Simulation summary

When Pd on Al's site in wurtzite AlN in P63mc is calculated with DD-RSH-CAM, the minimum Pd–N interatomic distance in charge state -1 is 2.12 Å, the displacement of Pd from the lattice site in charge state -1 is 0.06 Å, the minimum Pd–N interatomic distance in charge state -2 is 2.17 Å, the displacement of Pd from the lattice site in charge state -2 is 0.23 Å, the minimum Pd–N interatomic distance in charge state -3 is 2.18 Å and the displacement of Pd from the lattice site in charge state -3 is 0.37 Å.